Simulation summary

Calculations on LuOs2 (P63/mmc) with r²SCAN yield a formation energy from the elements of -0.41 eV atom⁻¹.
Calculations on Th2O(PO4)2 (C2/m) with r²SCAN yield a formation energy from the elements of -3.28 eV atom⁻¹.
With GGA-PBE, we obtain for ScCo2In (Fm-3m) a formation energy from the elements of -0.23 eV atom⁻¹.
Calculations on potassium osmium oxide (KOsO3) (R-3) with r2SCAN+rVV10 yield a formation energy from the elements of -1.43 eV atom⁻¹.
Calculations on barium manganese copper antimonide (Ba2Mn3CuSb4) (I-42d) with GGA-PBE yield a formation energy from the elements of -0.39 eV atom⁻¹.
Calculations on barium manganese sulfide (BaMnS6) (R-3) with r²SCAN yield a formation energy from the elements of -0.90 eV atom⁻¹.
Calculations on lithium magnesium phosphide (Li4MgP2) (Pmm2) with r²SCAN yield a formation energy from the elements of -0.80 eV atom⁻¹.
Calculations on vanadium bromide (VBr5) (Pmmn) with r2SCAN+D4 yield a formation energy from the elements of -0.74 eV atom⁻¹.
Calculations on brannerite-type ThTi2O6 with HSE yield a formation energy from the elements of -3.49 eV atom⁻¹. Experiment gives it a formation enthalpy of -3095 kJ/mol (monoclinic (thorutite), 298 K).
With LDA, we obtain for Ag2SO4 (Fddd) a formation energy from the elements of -1.06 eV atom⁻¹. Experiment gives it a formation enthalpy of -715 kJ/mol, or -1.06 eV/atom (orthorhombic, 298 K).
Calculations on full-Heusler Co2VSi with r²SCAN yield a formation energy from the elements of -0.47 eV atom⁻¹.
With r²SCAN, we obtain for hafnium ruthenium boride (HfRu3B) (Pm-3m) a formation energy from the elements of -0.52 eV atom⁻¹.
Calculations on ordered Mg0.5Zn0.5Be2N2 (R-3m) with GGA-PBE yield a formation energy from the elements of -0.80 eV atom⁻¹.
Calculations on beta-ReCl4 with r²SCAN yield a formation energy from the elements of -0.84 eV atom⁻¹.
Calculations on CaLaB8 (Cmmm) with GGA-PBE yield a formation energy from the elements of -0.47 eV atom⁻¹.
Calculations on the Ce-Pt-Al compound CePt4Al4 (P63/mmc) with r²SCAN yield a formation energy from the elements of -1.08 eV atom⁻¹.